Computed values

pair of neutral He and Sb atoms in vacuum, pair energy minus the sum of the isolated-atom energies, lowest state found
functional: scalar-relativistic r2SCAN
remark: not checked against measurements
interaction energy ΔE_int at 0.1 Å: 6848.1 eV
interaction energy ΔE_int at 0.125 Å: 4729.9 eV
interaction energy ΔE_int at 0.15 Å: 3450.1 eV
interaction energy ΔE_int at 0.2 Å: 2058.1 eV
interaction energy ΔE_int at 0.25 Å: 1332.2 eV
interaction energy ΔE_int at 0.3 Å: 893.0 eV

pair of neutral Cl and I atoms in vacuum, pair energy minus the sum of the isolated-atom energies, lowest state found
functional: scalar-relativistic ωB97M-V
remark: not checked against measurements
interaction energy ΔE_int at 0.25 Å: 9368.9 eV
interaction energy ΔE_int at 0.3 Å: 6238.6 eV
interaction energy ΔE_int at 0.35 Å: 4215.4 eV
interaction energy ΔE_int at 0.4 Å: 2960.5 eV
interaction energy ΔE_int at 0.45 Å: 2154.7 eV
interaction energy ΔE_int at 0.5 Å: 1618.8 eV

an isolated pair of neutral Ti and Nb atoms, lowest electronic state found, relative to the separate atoms
functional: scalar-relativistic MP2
remark: not checked against measurements; less sure, as one determinant describes the pair poorly
interaction energy ΔE_int at 0.8 Å: 301.8 eV
interaction energy ΔE_int at 1.8 Å: -1.866 eV
interaction energy ΔE_int at 2 Å: -2.397 eV

pair of neutral Ni and Rb atoms in vacuum, pair energy minus the sum of the isolated-atom energies, lowest state found
functional: scalar-relativistic LDA
remark: not checked against measurements
interaction energy ΔE_int at 2 Å: -1.362 eV
interaction energy ΔE_int at 2.2 Å: -1.578 eV
interaction energy ΔE_int at 2.4 Å: -1.790 eV